Q: What does EAM (force field) give for intermetallic Au7Ni2 (#162)?
A: The Hill-averaged shear modulus GH is 34.40 GPa, the E_Hill is 96.53 GPa, the elastic constant C11 is 223.4 GPa, the elastic constant C12 is 143.5 GPa, the elastic constant C13 is 130.4 GPa and the elastic constant C33 is 234.7 GPa.

Q: What does PET-OMat-S (machine-learned potential) give for yttrium aluminum sulfide (Y4AlS3) (#139) (using the Y4InS3 cell parameters)?
A: The Hill-averaged shear modulus GH is 39.98 GPa, the E_Hill is 98.53 GPa, the elastic constant C11 is 140.9 GPa, the elastic constant C12 is 18.95 GPa, the elastic constant C13 is 18.50 GPa and the elastic constant C33 is 159.3 GPa.

Q: What does DFT-PBEsol give for Cd2HgS2Te (#8)?
A: The Hill-averaged shear modulus GH is 15.59 GPa, the E_Hill is 42.60 GPa, the Poisson's ratio (Hill) is 0.366, the speed of sound (longitudinal, polycrystalline) is 3.471 km s⁻¹, the shear sound speed (polycrystalline) is 1.594 km s⁻¹ and the Debye temperature (elastic) is 176.5 K.

Q: What does MACE-MPA-0 (machine-learned potential) give for MnRh2SeO8 (#10) (remark: doubtful)?
A: The Hill-averaged shear modulus GH is 62.90 GPa, the E_Hill is 163.6 GPa, the Poisson's ratio (Hill) is 0.301, the speed of sound (longitudinal, polycrystalline) is 6.132 km s⁻¹, the shear sound speed (polycrystalline) is 3.273 km s⁻¹ and the Debye temperature (elastic) is 489.1 K.